Simulation summary

## bare W(110) slab, reaction W(CO)6 → W(CO)5* + CO*, 1.13 nm² periodic slab, gas held at 10 Pa
transition-state theory on rev-vdW-DF2//r2SCAN+rVV10 results
remark: this method missed its lab check on sticking probabilities; a lower path may exist; other bonds change too; the adsorbed molecule has a nearly broken bond
log10(net TOF / s⁻¹) at 150 °C, without competing reactions: 4.1
log10(net TOF / s⁻¹) at 250 °C, without competing reactions: 4.1
log10(net TOF / s⁻¹) at 350 °C, without competing reactions: 3.9
log10(net TOF / s⁻¹) at 450 °C, without competing reactions: 3.7

## bare Ru(0001) slab, reaction Hf(NMe2)4 → C8H23HfN4* + H* (by C-H scission; Hf(NMe2)4 = tetrakis(dimethylamido)hafnium) at a full inhibitor layer of methoxytrimethylsilane (bound by SiMe3(OMe) → SiC4H11O* + ½ H2; 2.5 per nm²), 1.57 nm² periodic slab, gas held at 10 Pa
transition-state theory on rev-vdW-DF2//r2SCAN+rVV10 results
remark: not checked against measurements; assumes that the H is carried off; with estimated vibrations
log10(net TOF / s⁻¹) at 150 °C, without competing reactions: -10.8
log10(net TOF / s⁻¹) at 250 °C, without competing reactions: -10.0
log10(net TOF / s⁻¹) at 350 °C, without competing reactions: -9.4